The (10-10) facet of Au (11.1 Å slab) was studied in PET-OMat-S (machine-learned potential), where its surface energy equals 0.74 J/m2. Experiment gives Au (fcc, Fm-3m) a mean surface energy of 1.4 J/m².
Within GGA-PBEsol, the (110) facet of D03 Fe₃Ge (4.0 Å slab) is found to have a surface energy of 2.11 J/m2.
Within r²SCAN, the (10-10) facet of strontium mercury oxide (SrHgO₂) in R-3m (11.0 Å slab) is found to have a surface energy of 1.07 J/m2.
The (11-20) surface of HfTiN2 in P63/mmc (6.1 Å film) was studied in mBEEF (remark: doubtful: it includes the strain energy of another functional's geometry), where its surface energy equals 2.48 J/m2.